DFT results

r2SCAN+rVV10 predicts that the reaction HfCp2Cl2 → Hf(C5H5)2Cl* + Cl* (HfCp2Cl2 = dichlorobis(cyclopentadienyl)hafnium) on amorphous WO₃ with 4.1 OH/nm² (model of the native oxide on W) (surface cell area 1.46 nm²) (remark: not checked against measurements; one patch of a glass that a learned potential made) has an E(adsorbed products) − E(separated reactants) of -0.95 eV.

optB88-vdW//r2SCAN+rVV10 predicts that the reaction O-H* + MoO2Br2 → O-MoO2Br* + HBr on Cu₂O(100) with a bridging OH density of 5.6 nm⁻², as a model of the native oxide on Cu (surface cell area 1.43 nm²) (remark: not checked against measurements) has an E(adsorbed products) − E(separated reactants) of -0.95 eV, a reaction energy from the separated reactants to the separated products of -0.48 eV and a by-product desorption energy of 0.46 eV.